Computed values

crystal, symmetry, theory, remark, result
Hf-Ti-In compound HfTiIn2, #123, r²SCAN, -, unscreened plasma frequency 3.44 eV; RMS Fermi velocity 4.32 ×10⁵ m/s; product of resistivity and mean free path 20.0 ×10⁻¹⁶ Ω m²; lowest Drude plasma frequency 2.53 eV; maximum plasma frequency 3.82 eV; product of bulk resistivity and mean free path (ρ_0λ) along the optimal axis 16.4 ×10⁻¹⁶ Ω m²
V-Pd-Cu compound VPd8Cu2, #12, r²SCAN, -, magnetization M 0.09 Bohr magnetons per atom
BiMn2O6 (bismuth manganese oxide), #162, r2SCAN+U, -, magnitude of the spin contribution to the manganese magnetic moment in the presence of SOC 2.56 μB
Ta4Ga2N (tantalum gallium nitride), #55, r²SCAN, "metallic, and in good metals electrons carry most of the heat", B/G ratio 1.88; speed of sound (longitudinal) 5.19 km/s; v_t 2.89 km/s; average elastic wave velocity v_m 3.22 km/s; Debye temp. 385 K; minimum lattice thermal conductivity κ_min 0.99 W/m-K